Calculated properties

formula	space group	theory	E<sub>form</sub> [eV atom⁻¹]
Nb2W2S6TeSe	Pm	PBE+D3(BJ)	-0.92